Computed values

compound	method	remark	calculated electronic band gap of the insulating layer [eV]
a-B0.5Ga0.5O0.91N0.39 on Ge	dielectric-dependent PBE0	a learned potential made the glass; this method failed its lab check	5.457
a-B0.5Si0.5O1.07N0.46 on GaN	dielectric-dependent PBE0	a learned potential made the glass	7.592